{"compound": "substitutional Si on the C site near the SiO2/4H-SiC(1-100) interface", "system": "1.9 Å into the 4H-SiC from interface 1, at a site bonded to 4 Si", "method": "HSE06", "remark": "one site in one model", "total spin moment in charge state +2 [μ_B]": 0.00, "closest-neighbor bond length of the Si atom, to another Si, charge state +2 [Å]": 2.181, "intrinsic atomic orbital (IAO) partial charge of Si in charge state +2 [e]": -0.07}